At the BLYP level, Ag4SiGeO6 (Cm) (remark: doubtful: it includes the strain energy of another functional's geometry) shows a ΔHf of -1.08 eV/atom.

At the MACE-MPA-0 (machine-learned potential) level, Zr2NbAuN (P4/mmm) shows a ΔHf of -0.88 eV/atom.

According to PBEsol+D3, K2CdBr4 (C2/m) (remark: doubtful: it includes the strain energy of another functional's geometry) has a ΔHf of -1.58 eV/atom.

At the DFT (LDA) level, MgTlBi (F-43m) shows a ΔHf of -0.13 eV/atom.

According to PET-OMat-S (machine-learned potential), InGa2Al2Sb5 (I-4m2) has a ΔHf of -0.13 eV/atom.

At the DFT (r2SCAN) level, Hf2ZrTa3Cr6 (Cmmm) shows a ΔHf of 0.15 eV/atom.

At the vdW-DF2 level, Y3Sc2InN6 (P2/m) (remark: doubtful: it includes the strain energy of another functional's geometry) shows a ΔHf of -1.45 eV/atom.

At the PET-OMat-S (machine-learned potential) level, BeCd3S2Te2 (R3m) shows a ΔHf of -0.52 eV/atom.

According to DFT-PBEsol, Ag2ZnSiSTe3 (Cm) has a ΔHf of -0.18 eV/atom.

At the hybrid DFT (HSE06) level, SrLaPdIn (F-43m) (remark: doubtful: it includes the strain energy of another functional's geometry) shows a ΔHf of -0.55 eV/atom.

According to rVV10, WHfS4 (P-6m2) has a ΔHf of -1.11 eV/atom.

At the r2SCAN+rVV10 level, Sr2Pb4Te5S (C2/m) (remark: doubtful: it includes the strain energy of another functional's geometry) shows a ΔHf of -1.04 eV/atom.